DFT results

LAK on r²SCAN geometries predicts that a Zn atom (bonded to 4 O; 3.58 Å from the defect) at an O vacancy holding one H (charge +1; as H on metal; the missing O was bonded to 2 In and 2 Ga; nearest metals Ga at 1.9 Å, In at 2.3 Å, Ga at 2.5 Å, In at 2.8 Å and Ga at 3.6 Å) in amorphous In-Ga-Zn-O (In:Ga:Zn = 2:3:1) (remark: such values missed their lab check; a learned potential made the glass) has a ⁶⁷Zn quadrupole coupling C_Q (eQV_zz/h) of 32.2 MHz.
r²SCAN gives a Zn atom (bonded to 5 O; 3.64 Å from the defect) at an O vacancy holding one H (charge +1; as H on metal; the missing O was bonded to 4 Zn; nearest metals Zn at 1.9 Å, Zn at 2.0 Å, Zn at 2.0 Å, Zn at 2.4 Å and Zn at 3.1 Å) in amorphous Ga-Zn oxide (Ga:Zn = 1:5) (remark: such values missed their lab check; a learned potential made the glass) a ⁶⁷Zn quadrupole coupling C_Q (eQV_zz/h) of -12.8 MHz and an EFG tensor asymmetry of 0.28.